hydrogen interstitial defect in a-Ga-Zn-O, Ga/Zn = 1/2, charge state -1, H bonded to Ga (1.66 Å) and Zn (1.68 Å), closest O 2.56 Å away from H / r2SCAN (remark: a learned potential made the glass; this method's wavenumbers just missed their lab check) / highest harmonic wavenumber of H: 1700 cm-1 / Bader charge of H: -0.44 e
SiF3I(a) → SiF2I(a) + F(a) on the Si-terminated (10-12) face of TaSi2 / rev-vdW-DF2 (remark: a lower path, on which other bonds change too, may exist) / F-Si distance in the transition state (breaking bond): 1.67 Å / magnitude of the transition state's imaginary frequency (rigid slab): 121 cm-1 / net Bader charge on the adsorbate in the transition state: -0.30 e / zero-point correction to the forward barrier: -0.03 eV
diamond cubic Si in Fd-3m, Zn on Si's site next to interstitial F, charge +1, spin 1, about Cs symmetry, nucleus: Si with 3 Si at 2.32 to 2.34 Å and 1 Zn at 2.42 Å, 4.2 Å from the atom with the most spin, mean of 2 alike / DD-PBE0 on HSE06 geometries (remark: the ground state is unsure; not fully relaxed; sensitive to the k-mesh; the isotropic part lacks core polarization) / isotropic ²⁹Si hyperfine coupling a: -15.5 MHz / axial ²⁹Si hyperfine coupling b (A∥ = a + 2b): -13.0 MHz
the reaction Ni(tmeda)Cl* → Ni(tmeda)* + Cl* on Ni/Si-terminated NiSi(111), tmeda: tetramethylethylenediamine / optB88-vdW//rev-vdW-DF2 (remark: this method puts whole depositions too far uphill) / reaction energy (each species adsorbed separately): -0.81 eV